subsurface H interstitial in W(110), 1.8 H nm⁻², minimum-energy site for 2.15 Å ≤ depth ≤ 4.3 Å / rev-vdW-DF2 (remark: this method missed its lab check on pure metals) / dissociative absorption energy of gaseous H2 per H atom (negative for exothermic uptake): 0.95 eV / relative energy (on-surface hydrogen taken as zero): 1.68 eV
gaseous Hf(SiH3)3, name: tris(silyl)hafnium / ωB97M-V//ωB97X-D3(BJ) (remark: not checked against measurements; a ground state's spin is unsure; spin-contaminated) / adiabatic electron affinity: 1.77 eV
sinoite (disilicon dinitride oxide), W_i, under the most favourable growth conditions for the dopant, Δμ_W = 0 eV relative to the elemental phase / r2SCAN with HSE06 band edges (remark: a lower state may be missing; an unsure finite-size correction; not checked against measurements) / defect formation energy of the +4 charge state for E_F at the valence band edge: 0.48 eV / defect formation energy of the +3 charge state for E_F at the valence band edge: 0.16 eV / defect formation energy of the +2 charge state for E_F at the valence band edge: 1.62 eV / defect formation energy of the -3 charge state for E_F at the valence band edge: 23.04 eV / defect formation energy of the -4 charge state for E_F at the valence band edge: 29.70 eV
amorphous In2O3, O atom (bonded to 4 In at 2.14 to 2.25 Å), defect-free, quenched sample 3 / r²SCAN (remark: such values missed their lab check; a learned potential made the glass) / nuclear quadrupole coupling constant C_Q of ¹⁷O: 1.87 MHz / electric field gradient asymmetry parameter: 0.54
isolated system of one neutral neon atom and one neutral chromium atom, spin-polarized (unrestricted), lowest state found / scalar-relativistic r2SCAN / net number of unpaired electrons at 0.125 Å: 2 / net number of unpaired electrons at 0.15 Å: 4 / net number of unpaired electrons at 0.2 Å: 2 / net number of unpaired electrons at 0.25 Å: 2 / net number of unpaired electrons at 0.3 Å: 2 / net number of unpaired electrons at 0.35 Å: 2
hydroxylated wurtzite ZnO(0001) (5.6 bridging OH/nm²), aniline adsorbed, 1.08 nm² periodic slab, gas held at 10 Pa / transition-state theory on HSE06-D3(BJ)//r2SCAN+rVV10 (remark: not checked against measurements; includes a rearrangement of the surface; the polar slab has an unscreened field) / log10 of the fractional coverage of physisorbed or chemisorbed intact molecules in equilibrium with the gas at 250 °C, not counting reactions: 0.0
HfSiO4 on Si(001), O atom (bonded to 3 Hf at 2.05 to 2.22 Å; 7.6 Å into the amorphous HfSiO4 from the interface) in a stack / r2SCAN ΔSCF on HSE06 geometries (remark: atoms' shifts narrowly missed their lab check; one small model of the interface) / O 1s chemical shift from the average binding energy in the bulk-like region of the amorphous HfSiO4: -0.53 eV
bare Mo(110) surface, Mo(CO)6 adsorbed on a full inhibitor layer of butanoic acid (bound by nPrCOOH → C4H7O* + O* + ½ H2; 3.9 per nm²), simulation cell cross-section 1.54 nm² / optB88-vdW//r2SCAN+rVV10 (remark: not checked against measurements) / adsorption energy for molecular (undissociated) adsorption, negative if favorable: -0.62 eV
WCl2 [Cmce] / optB88-vdW//rev-vdW-DF2 (remark: on a k-mesh that can miss the band edges) / computed E_gap: 2.9 eV
bare Cu(111) surface, reaction [C4H9S]* + HfCp(NMe2)3 → NMe2* + [C4H9S]Hf(C5H5)(NMe2)2* (HfCp(NMe2)3 = (cyclopentadienyl)tris(dimethylamido)hafnium) at a full inhibitor layer of diethyl sulfide (bound by Et2S → C4H9S* + ½ H2; 2.7 per nm²), simulation cell cross-section 1.48 nm² / r2SCAN+rVV10 (remark: not checked against measurements) / energy of the adsorbed products relative to the separated reactants: 0.97 eV
acetone adsorbed on bare TiN(100), associative (non-dissociative) adsorption at 0.86 nm⁻² / vdW-DF2 (remark: the same calculation in r2SCAN+rVV10 missed its lab check) / ΔE_ads (negative means binding): -0.95 eV
ordinary oxygen site in the vicinity of the interface of amorphous Al2O3 on amorphous InGaZnO4, 3.1 Å into the amorphous Al2O3 from interface 2, total charge +1, reaction: O-H → H on another O, sought towards the channel's middle / HISS + transition-state theory with a kT/h prefactor (remark: one path at one site in one model; may include a change elsewhere in the stack; the products have a lower arrangement; not checked against measurements) / base-10 logarithm of the reverse rate constant (s⁻¹) including zero-point energy at 125 °C: 9.7 / base-10 logarithm of the reverse rate constant (s⁻¹) including zero-point energy at 400 °C: 11.3
a-In–Ga–Zn–O with cation ratio In:Ga:Zn = 10:1:1, Ga atom (bonded to 6 O at 1.97 to 2.05 Å), defect-free quenched configuration #3 / HSE06 on r2SCAN geometries (remark: such values missed their lab check; a learned potential made the glass) / ⁷¹Ga quadrupole coupling C_Q (eQV_zz/h): -11.6 MHz
substitutional N at the O site in low-density amorphous InGaZnO4 (ρ = 5.24 g/cm³), O site, originally CN = 3 with r(O–Ga) = 1.81, 1.86 Å and r(O–Zn) = 2.00 Å / HSE (remark: a learned potential made the glass; not checked against measurements, and a related check on crystals missed; one site in one model; includes a lasting rearrangement of the glass) / (−1/+1) defect level above the top of the valence band: 1.74 eV
F-covered amorphous SiO2 (4.1 F atoms/nm²), ligand transfer F* + SiCl2(CH3)2 → Cl* + SiFCl(CH3)2, which hands Cl to a top Si atom (originally bonded to 3 O and 1 F), 1.45 nm^2 surface supercell / HSE06-D3(BJ)//r2SCAN+rVV10 (remark: r2SCAN+rVV10 missed its lab check on barriers; one patch of a glass that a learned potential made) / intrinsic barrier from the adsorbed state: 1.97 eV / TS energy relative to separated reactants: 1.32 eV / reverse barrier height referenced to the adsorbed products: 1.51 eV / highest overall barrier between any state and a later state, with the desorption step counted: 1.97 eV
Si–Si bond rupture by HCl in an aqueous medium for silicon modeled as SiH3-SiH3, adduct-free direct pathway, 1 M etchant as a preformed complex, 3 added explicit waters / r2SCAN-D4/SMD//B3LYP-D4 (remark: this method missed its lab check) / Gibbs free energy of the reactant complex relative to the separated reactants at 25 °C: 29.4 kJ/mol / Gibbs energy of the transition state relative to the separated reactants (Si-Cl forms, Si-Si breaks and H transfer, 25 °C): 135.8 kJ/mol
hexagonal ZnO (P63mc) in which Sb substitutes for 1.39% of the Zn (dopant concentration 5.9×10²⁰ cm⁻³), neutral dopants in a periodic supercell, lattice constants fixed at the undoped r2SCAN values, 3m site symmetry, without SOC / r²SCAN (remark: the same calculation in HSE06 missed its lab check; another form is close in energy, and other methods may prefer it) / E_F − E_V: 2.192 eV / blue shift of the absorption edge: 1.047 eV / electron optical effective mass: 0.427 m₀ / intraband plasma frequency: 1.38 eV
α-germanium, nearest-neighbor C_Ge–Al_Ge pair, at the measured lattice, charge -1, atom: Al with 1 C at 2.06 Å and 3 Ge at 2.50 to 2.51 Å, part of the defect / PBEsol ΔSCF on r2SCAN geometries (remark: such values missed their lab check, which had only other elements; one k-point can split like atoms by about 0.3 eV) / Al 2p core-level shift with respect to Al_Ge in the -1 charge state: 0.48 eV
baddeleyite-type hafnia, nearest-neighbor N_i–H_i pair, charge +2, C1 symmetry, local vibrational mode: the 4th highest of 4 / r²SCAN (remark: its lab check passed, but had no case like this; the structure may be metastable in r2SCAN) / Δω_harm (¹⁴N → ¹⁵N at the defect N): -18.0 cm-1
Lu-substituted wurtzite Al0.67Sc0.33N (16.7% cation-site substitution), zero external stress, random alloy modelled by one Al24Sc16Lu8N48 SQS, no domain walls / r²SCAN (remark: not checked against measurements) / elastic constant C11: 269 GPa / elastic constant C12: 149 GPa / elastic constant C13: 133 GPa / elastic constant C33: 160 GPa / elastic constant C44: 101 GPa
clean InP(001)-2×4 with mixed dimers, reaction PH2C(CH3)3(g) → PHC(CH3)3* + H* (dissociative adsorption; PHC(CH3)3 goes to the In atom and H to the P atom) at the two atoms of one dimer (bare In and bare P), 2.77 nm² cell / transition-state theory on HSE06-D3(BJ)//r2SCAN+rVV10 (remark: r2SCAN+rVV10 missed its lab check on barriers) / log10 k_ads→TS (k in s⁻¹) at 400 °C: 4.3 / log10 k_ads→TS (k in s⁻¹) at 550 °C: 5.8 / log10 k_ads→TS (k in s⁻¹) at 700 °C: 6.9
POF3(ads) → PF2O(ads) + F(ads) on the Ir(111) surface / harmonic transition-state theory on r2SCAN+rVV10//rev-vdW-DF2 (remark: the same calculation in rev-vdW-DF2 missed its lab check on barriers) / log10(k_1/s⁻¹), forward step, T = 200 °C: 9.0 / log10(k_1/s⁻¹), forward step, T = 300 °C: 9.6 / log10(k_1/s⁻¹), forward step, T = 400 °C: 10.1 / log10 of the reverse rate coefficient in s⁻¹ per surface site at 300 °C, for unit coverages of the reacting species: 2.9 / common logarithm of the reaction probability per molecule striking the surface from the gas at 300 °C: -2.1
SiMe4 adsorbed on fluorinated α-Al2O3(0001), with 15.3 bridging F per nm², associative (non-dissociative) adsorption at 0.73 nm⁻² / rev-vdW-DF2//r2SCAN+rVV10 (remark: not checked against measurements) / ΔE_ads (negative means binding): -0.25 eV
bare Ru(0001) surface, reaction SiH2(NEt2)2 → C8H21N2Si* + H* (by C-H scission; SiH2(NEt2)2 = bis(diethylamino)silane) at a full inhibitor layer of (dimethylamino)trimethylsilane (bound by SiMe3(NMe2) → SiC5H14N* + ½ H2; 1.9 per nm²), 1.57 nm² periodic slab, gas held at 10 Pa / transition-state theory on r2SCAN+rVV10 (remark: not checked against measurements; an unconfirmed saddle; the inhibitors move aside, over an unknown barrier; with estimated vibrations) / Arrhenius parameter E_a for the rate constant from the adsorbed state at 250 °C: 0.60 eV / log10 of the prefactor of the reaction from the adsorbed state in s⁻¹ at 250 °C: 11.4 / base-10 logarithm of the unimolecular rate constant from the adsorbed state in s⁻¹ at 250 °C: 5.7 / log k_b (base 10, backward reaction, s⁻¹) at 250 °C: 6.3 / base-10 logarithm of the reactive sticking coefficient, 250 °C: -9.1
amorphous SiOₓ (x = 1.5) containing one interstitial Mg atom, q = +1, E_F = E_g/2 above the VBM, average of the lowest-energy sites of all cells / PBEsol on r2SCAN geometries (remark: not checked against measurements; the glass is a bond-switching model; the glass settled further in some cells) / solution energy referenced to bulk Mg: 1.17 eV / E_sol vs. isolated Mg atom: -0.54 eV
ordered inverse spinel zinc orthostannate [P4122, tetragonal], Ge_Zn, site 4a, first coordination shell 6 × O, average site–O distance 2.13 Å / r2SCAN with HSE06 band edges + a hydrogenic model with r2SCAN's band mass (remark: a lower state may be missing; the host's gap may be too narrow) / (+1/+2) defect level above the top of the valence band: 3.16 eV / (+1/+2) defect level below the bottom of the conduction band: 0.11 eV / (0/+1) defect level above the top of the valence band: 3.24 eV / (0/+1) defect level below the bottom of the conduction band: 0.03 eV
Al [Fm-3m], jump of one solute Pd atom into a neighboring Al vacancy, 2.83 Å jump with fractional vector 0, 0.5, 0.5 / LAK + a wind-force scattering model (remark: the same calculation in r2SCAN missed its lab check) / electron-wind coefficient K = Z*_wind ρ for current along the jump (negative for a push along the electron flow): -230 μΩ cm
AlN(10-10) surface with every topmost Al capped by one NH2 and every topmost N by one H, Hf atom (bonded to 4 Cl, and to 2 N of the surface) of intact adsorbed HfCl4, θ = 1.08 nm⁻² / r2SCAN on r2SCAN+rVV10 geometries / ground-state Bader charge of Hf: 2.44 e / net Bader charge of the core-ionized hafnium atom, core-hole charge included: 2.45 e / core-hole-induced increase in the adsorbate's Bader electron count (overestimates CT): 0.27
CH3CH2CH3* → CH3CH2CH2* + H* on Al/Ir-terminated IrAl(110) / RPBE//rev-vdW-DF2 (remark: not checked against measurements) / surface reaction energy ΔE, each adsorbate in its own cell: 0.25 eV
non-crystalline Ga-Zn oxide of metal composition Ga:Zn = 1:1, Ga atom (bonded to 4 O; 3.53 Å from the defect) at interstitial H (charge -1; as a hydroxyl; nearest metals Zn at 2.3 Å, Ga at 2.3 Å, Ga at 2.5 Å, Ga at 3.2 Å and Zn at 3.3 Å) / HSE06 on r2SCAN geometries (remark: such values missed their lab check; a learned potential made the glass; it may ionize in a larger cell; metals trap two of the electrons, and in HSE06 such forms are almost never as stable as charge +1; includes a lasting rearrangement of the glass) / ⁷¹Ga quadrupole coupling C_Q (eQV_zz/h): -14.6 MHz
gaseous SbMe2, name: dimethylantimony / CCSD(T)//ωB97X-D3(BJ) (remark: not checked against measurements) / vertical ionization energy: 7.52 eV / adiabatic ionization energy (AIE): 7.49 eV / vertical electron affinity EA_v: 0.79 eV / adiabatic electron affinity: 0.90 eV / VDE (anion): 0.88 eV
Si(111) with every top Si atom bearing a single H, etch step (*Si)GeHF2 → *SiF + GeHF(g) (GeHF leaving), 1.15 nm^2 surface supercell / r2SCAN+rVV10 / d(Si–F) of the new bond in the product: 1.62 angstrom